Calculated properties

α-alumina (#167), Nb dopant on an Al site (Nb_Al), charge -1, spin 3/2, about C3 symmetry, nucleus: Al with 6 O at 1.84 to 2.01 Å, 3.52 Å from the atom with the most spin, mean of 3 alike | hybrid DFT (HSE06) (remark: the isotropic part lacks core polarization) | principal ²⁷Al hyperfine coupling of smallest magnitude 6.53 MHz | aluminum-27 A-tensor principal value ranked second by magnitude 6.63 MHz | largest-magnitude principal value of the ²⁷Al hyperfine tensor 8.58 MHz